With DFT-HSE06, we obtain for C substituting for N (site 1 of 4) in ZrTi6N7 (I4/mmm) (7.14% C) a density of states within about 0.4 eV of the Fermi energy of 0.317 states/eV per atom.
Calculations on a Pt_Co center in Heusler Co2MnGa (1 in 16) with TM (remark: doubtful: it includes the strain energy of another functional's geometry) yield a substitution energy of -0.5 eV.
With vdW-DF2, we obtain for BaSrZn2SiSn(11-20) surface (P3m1, #156) (4.4 Å film) an E_vac − E_VBM of 2.7 eV.
Calculations on BeZn4S5 (R3m, #160) with r²SCAN+D3(BJ)-ATM yield a calculated bandgap energy of 3.0 eV.
With r²SCAN+SOC, we obtain for Hf substituting for Zr in ZrTa2Si2 (P4/mbm) (1 in 6) a density of states within about 0.4 eV of the Fermi energy of 0.278 states/eV per atom.
Calculations on the (110) surface of Ni4Cu (I4/m) (11.7 Å film) with PET-OMat-S (machine-learned potential) yield a surface energy per unit area of 2.6 J m⁻².
With DFT-r2SCAN, we obtain for Ag3SeF2(010) surface (Immm, #71) (7.7 Å film) a surface energy per unit area of 0.4 J m⁻².
With r²SCAN+rVV10, we obtain for Ni3Ge2(0001) surface (R-3m, #166) (6.1 Å film) a density of states within about 0.2 eV of the Fermi energy of 0.652 states/eV per atom.
Calculations on Ba4Sn3GeO12 (P1, #1) with DFT-PBEsol yield an E_f of -2.2 eV per atom.
With r²SCAN+rVV10, we obtain for Hf substituting for Ti (next to 8 Ir and 4 Ti) in Ti5MnIr6 (P2/m) (1 in 10) (remark: not the ground state) a density of states within about 0.4 eV of the Fermi energy of 0.576 states/eV per atom, a degree of spin polarisation around EF of -3.01 %, a total spin moment ms of the cell of 9.182 μ_B and a largest local spin magnetic moment μ_spin of 3.991 μ_B.
Calculations on a neutral H_i center in HfZrO2Se2 (Pmm2, #25) (24-atom cell, from the pure elements) with rev-vdW-DF2 (remark: doubtful: it includes the strain energy of another functional's geometry) yield an E_f of 0.0 eV.
Calculations on Fe3As (Pm-3n, #223) with N12 yield a density of states within about 0.4 eV of the Fermi energy of 0.738 states/eV per atom, a degree of spin polarisation around EF of -37.92 % and a largest local spin magnetic moment μ_spin of 2.329 μ_B.
With DFT-r2SCAN, we obtain for La6NSe3S2(010) surface (C2/m, #12) (6.1 Å film) a density of states within about 0.2 eV of the Fermi energy of 0.513 states/eV per atom.
Calculations on baddeleyite-type TaNO(110) surface (3.5 Å film) with DFT (LDA) yield an electron affinity χ of 4.2 eV.
Calculations on Co2NiCu3Al6 (Cm, #8) with DFT-r2SCAN (remark: doubtful) yield a largest local spin magnetic moment μ_spin of 0.773 μ_B.
Calculations on a neutral Cu-on-U antisite in UAuCu4 (F-43m) (24-atom cell) with DFT-PBEsol (remark: not the ground state) yield a density of states within about 0.4 eV of the Fermi energy of 1.229 states/eV per atom, a degree of spin polarisation around EF of 57.06 %, a total spin moment ms of the cell of 5.212 μ_B and a largest local spin magnetic moment μ_spin of 1.533 μ_B.
Calculations on Sc2TiZn3(110) surface (P4/mmm, #123) (13.7 Å film) with DFT-r2SCAN yield a density of states within about 0.2 eV of the Fermi energy of 1.028 states/eV per atom.
With DFT-HSE06, we obtain for a neutral Tl-on-Sc antisite in Sc3TlB (Pm-3m) (35-atom cell, from the pure elements) (remark: doubtful: it includes the strain energy of another functional's geometry) an E_f of 1.2 eV.
With MACE-MPA-0+D3(BJ) (machine-learned potential), we obtain for a neutral Ge-on-Hf antisite (site 2 of 2) in Hf3GeO8 (P2/m) (24-atom cell, from the pure elements) an E_f of 6.3 eV.
With TM, we obtain for a Sn_Ga center in LaRu2Ga2B (P4/mmm, #123) (1 in 8) a density of states within about 0.4 eV of the Fermi energy of 0.354 states/eV per atom.
With DFT-r2SCAN, we obtain for CaPt2Au4 (I4/mmm, #139) a density of states within about 0.4 eV of the Fermi energy of 0.395 states/eV per atom, a GH of 38.13 GPa, a Young's modulus E in the Hill approximation of 105.2 GPa, an elastic stiffness c11 of 184.6 GPa, an elastic stiffness c12 of 144.8 GPa and an elastic stiffness c13 of 104.2 GPa.
With DFT-HSE06, we obtain for a Fe_Ti center (site 1 of 2) in HfTi5Nb2N8 (I4/mmm, #139) (10% Fe) (remark: doubtful: the cell isn't fully relaxed) a density of states within about 0.4 eV of the Fermi energy of 0.342 states/eV per atom, a degree of spin polarisation around EF of -1.47 %, a total spin moment ms of the cell of 2.876 μ_B and a largest local spin magnetic moment μ_spin of 3.432 μ_B.
With DFT-r2SCAN, we obtain for a neutral Co_S center in cattierite (CoS2) (24-atom cell, Co-rich) an E_f of 1.8 eV.
With DFT-PBEsol, we obtain for a neutral Vac_In center (site 2 of 4) in In6P5As (Pmm2, #25) (24-atom cell, from the pure elements) an E_f of 4.2 eV.
With DFT-r2SCAN, we obtain for GaAl2P2Sb (Cm, #8) a volume per atom of 23 Å3/atom.
With DFT-HSE06, we obtain for KSnH(010) surface (P21/m, #11) (9.2 Å film) a surface energy per unit area of 0.4 J m⁻².
With DFT-HSE06, we obtain for Cu2I4BrCl (Pm, #6) a calculated bandgap energy of 1.5 eV.
Calculations on MnFe4Ni5(110) surface (P4/m, #83) (15.6 Å film) with DFT-PBEsol yield an E_vac − EF of 4.3 eV.
Calculations on Nb3B2(101) surface (P4/mbm, #127) (7.2 Å film) with DFT-r2SCAN yield an E_vac − EF of 3.7 eV. Experimentally, Nb3B2 (P4/mbm) has a work function of 3.37 eV (298 K).
Calculations on Rh3NiGa2(110) surface (P4/mmm, #123) (8.4 Å film) with DFT-HSE06 (remark: doubtful: it includes the strain energy of another functional's geometry) yield a surface energy per unit area of 1.6 J m⁻².
Calculations on a W_Cu center in CuAlTe2 (I-42d, #122) (1 in 8) with DFT-r2SCAN yield a total spin moment ms of the cell of 1 μ_B and a largest local spin magnetic moment μ_spin of 0.466 μ_B.
With DFT-PBEsol, we obtain for a Ni_Sn center in rock salt SnTe (1 in 16) a substitution energy of 1.4 eV.